| crystal | symmetry | system | theory | result |
|---|---|---|---|---|
| alpha-B2O3 | - | B_i (q = 0), 45-atom cell | LDA | net μ_spin per cell 1 μB; maximum atom-resolved spin moment 0.104 μB |
| Ta6In5 | P63/mmc | Ag_In (next to 9 Ta), 1 in 20 | PBE | substitution energy E_sub 0.9 eV |
| AlGaSb2 | P-4m2 | - | PBE+D3(BJ) | highest Γ-point phonon frequency of the simulation cell 330.0 cm^-1; E_mix (ref. GaSb and AlSb, both F-43m) 2.811 meV atom⁻¹ |
| Cd2TeS | P-4m2 | - | PBEsol | highest Γ-point phonon frequency of the simulation cell 252.5 cm^-1; E_mix (ref. CdS and CdTe, both F-43m) 37.28 meV atom⁻¹ |